Simulation summary

HSE06 on r2SCAN geometries gives interstitial Ge at the Frank partial of interstitial type in Si (space group Fd-3m) (Burgers vector 1/3⟨111⟩, line along ⟨110⟩, fault plane (111), core structure: 5/7 ring, with every atom fourfold, one defect per 15.4 Å of line) (remark: the same calculation in r2SCAN missed its lab check; the core shifts or is rebuilt, so it depends on the defects' spacing) a binding energy to the dislocation (positive if they attract, Fermi level at mid-gap, charge 0 at the core and +2 in the bulk) of 2.96 eV and a binding energy to the dislocation (positive if they attract, charge 0) of 3.06 eV.
DFT (PBEsol) gives interphase-boundary diffusion of Mg along coincidence-matched Ru(0001)/Ti-terminated TiN(111) (16:13 coincidence cell, rotation angle 13.9°, TiN strained by 0.3% and 0.3%) (remark: the same calculation in r2SCAN missed its lab check; an idealized interface) an activation energy including any defect formation (along [2-1-10]) of 4.06 eV, an activation energy including any defect formation (along [01-10]) of 4.06 eV, an activation energy in the easiest direction minus the bulk's of -1.10 eV and an activation energy in the easiest direction minus the bulk's, plus the segregation energy of -1.41 eV.
binary-encounter-Bethe (BEB) theory on G0W0 levels//ωB97X-D3(BJ) predicts that gaseous GaH(OH) (name: hydrido(hydroxo)gallium) (remark: not checked against measurements) has a total electron-impact ionization cross section at 10 eV of 0.190 Å², a total electron-impact ionization cross section at 12 eV of 0.432 Å², a total electron-impact ionization cross section at 15 eV of 1.14 Å², a total electron-impact ionization cross section at 20 eV of 2.35 Å², a total electron-impact ionization cross section at 30 eV of 3.95 Å² and a total electron-impact ionization cross section at 50 eV of 5.40 Å².
ωB97X-D3(BJ) predicts that the transition state of the gas-phase abstraction Al(CH3CH(CH3)O)(CH3)2 + CF3 → Al(CH3CH(CH2)O)(CH3)2 + CHF3 (on the doublet potential energy surface) has a magnitude of the imaginary frequency of 1716 cm-1, a total Hirshfeld charge on the first reactant's atoms of -0.05 e and a net spin population on the first reactant's atoms of 0.52.